First-principles data

the reaction Hf(CH3)2Cp2* + H* → Hf(CH3)2(Cp)* + CpH* on Hf/N-terminated HfN(100) was studied in rev-vdW-DF2 (remark: the saddle is only one stage's, and another may be higher; DFT didn't follow the whole path), where its TS Hf···C distance (bond cleavage) equals 2.52 angstrom, its TS C···H distance (bond formation) equals 1.55 angstrom, its imaginary frequency of the transition state (magnitude, rigid slab) equals 1245 1/cm, its net QTAIM charge on the adsorbate in the transition state equals -1.26 e and its zero-point energy contribution to the forward activation barrier equals -0.09 eV.